Calculated properties

Cu₂GaInO₄ (space group P3̄m1) was studied in LDA, where its theoretical smallest direct gap equals 0.980 eV.
CdGe₂Br₆ (space group C2/m) was studied in HSE, where its theoretical smallest direct gap equals 3.395 eV, its hole mass (harmonic mean over directions) equals 1.423 m_e and its median energy of the optical transitions equals 6.202 eV.